Computed values

tetragonal Al2 Pd5 Y1 [I4/mmm] (under 15 GPa pressure) was studied in PET-OMat-S (machine-learned potential), where its V/N equals 14.7 Å^3/atom.